First-principles data

We ran DD-PBE0 on HSE06 geometries on a defect pair of an Al substitutional on Si and a C substitutional on Si in α-quartz silicon(IV) oxide (P3221, No. 154) (charge +1, spin 1, about C1 symmetry, nucleus: O with 1 Si at 1.68 Å and 1 Al at 1.81 Å, 4.07 Å from the atom with the most spin) and found that its isotropic hyperfine parameter a for ¹⁷O is -31.1 MHz, its axial component of the ¹⁷O hyperfine tensor, (A∥ − A_iso)/2 is -65.4 MHz, its CQ(¹⁷O) is -14.5 MHz and its spin density integrated over the atom's Voronoi cell is 0.865 electrons.